First-principles data

[GGA-PBE] HfVSi4 (hafnium vanadium silicide) (Amm2, no. 38), applied [100]–[010] shear of +6.75%: electronic density of states near the Fermi level (within about 0.2 eV) = 0.559 states/eV per atom, strain energy Es = 21.27 meV/atom, shear stress σs = 7.022 GPa
[GGA-PBE] cubic strontium zirconate (Pm-3m, no. 221): theoretical Eg = 3.41 eV
[GFN1-xTB (tight binding)] GeBi2Te4 (R-3m), at 8 GPa: softest optical mode frequency at q = 0 (negative if unstable) = -140.8 cm⁻¹
[GGA-PBE] ScTaPb2Ge2 (C2), +3% biaxial strain in the (100) plane: electronic density of states near the Fermi level (within about 0.2 eV) = 0.472 states/eV per atom, strain energy Es = 18.27 meV/atom, average in-plane stress (tensile positive) = 4.321 GPa